Simulation summary

KLi2CeI6 [#146] by r²SCAN+U -> electron DOS mass mde 35 m0, Nc at room temperature 5.2e+21 cm^-3, CB1–CB2 separation within the CBM spin channel 0.00 eV, exchange splitting between the conduction band minima of the two spin channels 0.88 eV, valence-band density-of-states effective mass 20 m0, VB effective density of states at room temperature 2.3e+21 cm^-3
HfFeRh4Zn2 [#123] by r2SCAN -> average interband contribution to Im(ε) in the 800–2500 nm range 32
C9H7BrO2 [#1] by r²SCAN + SOC -> r²SCAN bandgap including SOC 2.55 eV
C3H5N9 [#2] by r²SCAN+rVV10 -> ⟨q_Bader⟩(C) 1.05 e, ⟨q_Bader⟩(H) 0.37 e, ⟨q_Bader⟩(N) -0.56 e
PbLaO2Cl [#11] by HSE06 -> theoretical min. direct gap 4.38 eV, theoretical E_gap with SO coupling 4.06 eV, theoretical smallest same-k valence-to-conduction gap with SOC 4.24 eV
ordered NiGe0.75Si0.25 [#11] by r2SCAN -> enthalpy of formation -0.31 eV/atom
Ba2CaAuO6 [#225] by r2SCAN -> net spin magnetisation including spin-orbit coupling 0.82 μB per formula unit
Ba2Ag4SnGe3 [P-4m2] by r2SCAN -> unscreened plasma frequency 4.75 eV, vF,rms 6.87 ×10⁵ m/s, electrical resistivity times electron MFP 15.3 ×10⁻¹⁶ Ω m², minimum unscreened plasma frequency 3.74 eV, ħω_p (max) 5.19 eV, resistivity scaling figure of merit ρλ for the best axis 12.8 ×10⁻¹⁶ Ω m²
Fr3Zn2F8 [#166] by r2SCAN -> net magnetization 0.08 μB per atom
Tb5Ru19P12 [#189] by r2SCAN -> electron occupation of the 5d subshell per terbium atom 2.2, DOS-weighted average of E − EF over occupied Tb 5d states -2.86 eV, electron occupation of the 4d subshell per ruthenium atom 7.4, DOS-weighted average of E − EF over occupied Ru 4d states -2.64 eV, electron occupation of the 3p subshell per phosphorus atom 3.3, DOS-weighted average of E − EF over occupied P 3p states -5.09 eV
Co5RhIr6 [Immm] by r2SCAN -> theoretical E_gap with SO coupling 0.00 eV
Ba3GaO [Pnma] by r²SCAN+rVV10 -> enthalpy of formation -1.35 eV/atom
RbPaOCl4 [C2/m] by r²SCAN+rVV10 -> electric field gradient Vzz at Rb 1.12 ×10²¹ V/m², quadrupole asymmetry parameter for rubidium 1, magnitude of CQ(Rb) 3.62 MHz, highest Rb NQR frequency 2.09 MHz, electric field gradient Vzz at Pa 30.4 ×10²¹ V/m², quadrupole asymmetry parameter for protactinium 0.99
CoIr5Ga4 [#123], Mössbauer hyperfine parameters of 193Ir by r2SCAN -> site-averaged isomer shift δIS (rel. to Ir metal) -1.06 mm/s
ScRuB4 [#55] by r2SCAN -> density of states at the Fermi level 0.16 per eV per atom
Mn2Ni3As [R-3m] by r2SCAN -> electric field gradient Vzz at Mn -2.20 ×10²¹ V/m², quadrupole asymmetry parameter for manganese 0.00, magnitude of CQ(Mn) 17.6 MHz, highest Mn NQR frequency 5.27 MHz, electric field gradient Vzz at Ni 2.84 ×10²¹ V/m², quadrupole asymmetry parameter for nickel 0.75